LAK on r2SCAN geometries run on amorphous In-Ga-Zn-O (In:Ga:Zn = 1:4:1), Ga atom (bonded to 4 O; 3.74 Å from the defect) at an O vacancy (charge 0; the missing O was bonded to 1 In, 1 Ga and 1 Zn; nearest metals Ga at 1.5 Å, In at 1.6 Å, Zn at 2.2 Å, Ga at 3.3 Å and Ga at 3.6 Å) (remark: such values missed their lab check; a learned potential made the glass) finished: ⁷¹Ga quadrupole coupling C_Q (eQV_zz/h) = 15.8 MHz
LAK on r2SCAN geometries run on amorphous In-Ga-Zn-O (In:Ga:Zn = 3:1:2), Ga atom (bonded to 5 O; 2.44 Å from the defect) at interstitial H (charge -1; as a hydroxyl; nearest metals Ga at 2.4 Å, Ga at 2.5 Å, In at 2.6 Å, In at 2.7 Å and Zn at 3.2 Å) (remark: such values missed their lab check; a learned potential made the glass; it may ionize in a larger cell; metals trap two of the electrons, and in HSE06 such forms are almost never as stable as charge +1) finished: ⁷¹Ga quadrupole coupling C_Q (eQV_zz/h) = 9.0 MHz
r²SCAN run on amorphous In-Ga-Zn oxide (In:Ga:Zn = 2:3:1), Ga atom (bonded to 4 O; 3.65 Å from the defect) at an O vacancy (charge +2; the missing O was bonded to 3 In and 1 Ga; nearest metals In at 2.4 Å, In at 2.4 Å, In at 2.5 Å, Ga at 2.6 Å and Ga at 2.6 Å) (remark: such values missed their lab check; a learned potential made the glass; includes a lasting rearrangement of the glass) finished: ⁷¹Ga quadrupole coupling C_Q (eQV_zz/h) = 18.4 MHz, η (EFG) = 0.59
LAK on r2SCAN geometries run on amorphous In-Ga-O with In:Ga = 2:1, Ga atom (bonded to 5 O; 3.88 Å from the defect) at an O vacancy holding one H (charge -1; as H on metal; the missing O was bonded to 1 In and 2 Ga; nearest metals In at 1.5 Å, Ga at 2.1 Å, Ga at 2.1 Å, In at 3.2 Å and Ga at 3.4 Å) (remark: such values missed their lab check; a learned potential made the glass; the structure isn't a minimum in HSE06; it may ionize in a larger cell; metals trap two of the electrons, and in HSE06 such forms are almost never as stable as charge +1) finished: ⁷¹Ga quadrupole coupling C_Q (eQV_zz/h) = 14.8 MHz
LAK on r2SCAN geometries run on amorphous In-Ga-O with In:Ga = 1:5, Ga atom (bonded to 4 O; 2.62 Å from the defect) at interstitial H (charge +1; as a hydroxyl; nearest metals Ga at 2.5 Å, Ga at 2.6 Å, In at 2.7 Å, Ga at 3.2 Å and Ga at 3.4 Å) (remark: such values missed their lab check; a learned potential made the glass; includes a lasting rearrangement of the glass) finished: ⁷¹Ga quadrupole coupling C_Q (eQV_zz/h) = 17.3 MHz
r²SCAN run on a-InGaZnO4 at a low density of 5.53 g/cm³, Ga atom (bonded to 4 O; 3.51 Å from the defect) at two interstitial H from a split H2 (charge 0; as one H on metal and a hydroxyl; the metals nearest to either H are Zn at 1.6 Å, Ga at 2.4 Å, Zn at 2.5 Å, Ga at 2.6 Å and Zn at 2.7 Å) (remark: such values missed their lab check; a learned potential made the glass) finished: ⁷¹Ga quadrupole coupling C_Q (eQV_zz/h) = 18.5 MHz, η (EFG) = 0.23
HSE06 on r2SCAN geometries run on amorphous In-Ga-Zn-O (In:Ga:Zn = 1:3:2), Ga atom (bonded to 4 O; 3.30 Å from the defect) at an O vacancy (charge +2; the missing O was bonded to 3 Ga; nearest metals Ga at 1.9 Å, Ga at 2.1 Å, Ga at 2.4 Å, Ga at 3.3 Å and Ga at 3.3 Å) (remark: such values missed their lab check; a learned potential made the glass; includes a lasting rearrangement of the glass; the sign means little, as η is near 1) finished: ⁷¹Ga quadrupole coupling C_Q (eQV_zz/h) = -22.5 MHz
r²SCAN run on amorphous Ga-Zn-O with Ga:Zn = 1:5, Ga atom (bonded to 4 O; 3.43 Å from the defect) (the higher in coupling of 2 such) at interstitial H (charge -1; as a hydroxyl; nearest metals Ga at 2.3 Å, Zn at 2.6 Å, Zn at 2.7 Å, Ga at 2.7 Å and Ga at 3.4 Å) (remark: such values missed their lab check; a learned potential made the glass; metals trap two of the electrons, and in HSE06 such forms are almost never as stable as charge +1) finished: ⁷¹Ga quadrupole coupling C_Q (eQV_zz/h) = 11.7 MHz, η (EFG) = 0.47